Computed values

Calculations on P_{Si}-V_{Si} in alpha-quartz SiO2 (lowest-energy configuration for each charge state) with HSE (remark: the supercell may bias an open shell's anisotropy; depends on the cell's size; not checked against measurements) yield a rate of change of formation energy with (001) in-plane biaxial tensile strain at charge 0 of -9 meV/%, a strain derivative of the defect formation energy for uniaxial stress along [100] (tensile strain positive), charge state 0, minimum over defect orientations of -48 meV/% and a maximum ∂E_form/∂ε over orientations, uniaxial tension along [100] with lateral relaxation, charge state 0 of 80 meV/%.
With HSE06 on r2SCAN geometries, we obtain for an In atom (bonded to 5 O; 2.59 Å from the defect) at interstitial H (charge +1; as a hydroxyl; nearest metals Ga at 2.4 Å, Ga at 2.6 Å, In at 2.6 Å, Zn at 2.8 Å and In at 3.3 Å) in a-InGaZnO (In:Ga:Zn = 1:4:1) (remark: such values missed their lab check, which had only other elements; a learned potential made the glass; includes a lasting rearrangement of the glass) a ¹¹⁵In quadrupole coupling C_Q (eQV_zz/h) of 257 MHz.
With r2SCAN+rVV10, we obtain for the point defect Li_{Ge} in ordered GeSe0.25S0.75 in P-1 (ordered alloy, Wyckoff position 2i, coordinated by 3 S at an average distance of 2.44 Å) a net atomic charge of Li from Bader analysis, defect charge state -1 of 0.89 e.
Calculations on interstitial C near the interface of Al2O3 on 4H-SiC(0001) (1.7 Å into the amorphous Al2O3 from interface 2, the C face, (000-1), of 4H-SiC against Al2O3, bonded to 1 Al + 2 O at charge 0, bonded to 2 Al + 1 O at charge -4) with HSE (remark: one site in one model; a metastable level; includes a wider rearrangement of the stack; involves a charge that breaks a bond of the interface's own; the defect moves or rebonds away from this site; not converged with the cell's size; this method missed its lab check; includes rebonding) yield a vertical transition level for charge -3 to -4 above the VBM of 4H-SiC of 3.86 eV, an E_rel (q: -3 → -4, after the vertical transition) of 1.83 eV, a vertical transition level for charge -4 to -3 above the VBM of 4H-SiC of 0.99 eV, an E_rel (q: -4 → -3, after the vertical transition) of 1.04 eV and a ΔQ (-3/-4) of 10.8 amu^½ Å.
Calculations on GaP (F-43m) with Se on 6.25% of the P sites (1.5×10²¹ cm⁻³) (periodic array of neutral dopants, at the undoped r2SCAN lattice, no spin-orbit coupling) with r²SCAN (remark: not checked against measurements; the sampled k-points may miss some valleys) yield an E_F relative to the CB edge of 0.334 eV.
With r2SCAN+rVV10, we obtain for the etch step (*N)2(*NH)SiCl + HF(g) → (*N)2SiClF + *NH2 (HF breaking the Si-N back bond (to *NH)) on β-Si3N4(0001) slab covered with 6.0 Cl/nm² and 6.0 NH/nm² (lateral cell size: 1.50 nm²) a ΔE_ZPE of adsorption into the pre-reaction state of 0.03 eV.
With r2SCAN ΔSCF on r2SCAN+rVV10 geometries, we obtain for a Cl atom (bonded to Ta) of intact adsorbed TaCl5 on clean TiN(100) surface (adsorbed at a surface density of 0.86 × 10¹⁴ per cm²) (remark: not checked against measurements) an initial-state part of the Cl 2p3/2 shift (relative to Cl bonded to Ta in gaseous TaCl5, a mean over 5 such atoms, after adding the adsorbate-free surface's work function) of -3.51 eV.
Calculations on the reaction Zr(N(CH3)2)4* + H* → Zr(N(CH3)2)3* + HN(CH3)2* on Al-terminated D023-ZrAl3(110) with harmonic transition-state theory on optB88-vdW//rev-vdW-DF2 (remark: the same calculation in rev-vdW-DF2 missed its lab check on barriers) yield a log10 k_fwd (s⁻¹ per site, unit coverages) at 200 °C of -0.6, a log10 k_fwd (s⁻¹ per site, unit coverages) at 300 °C of 1.9, a log10 k_fwd (s⁻¹ per site, unit coverages) at 400 °C of 3.6 and a log₁₀(k_−1/s⁻¹), reverse step, per site with θ = 1 for each reacting adsorbate, T = 300 °C of -1.4.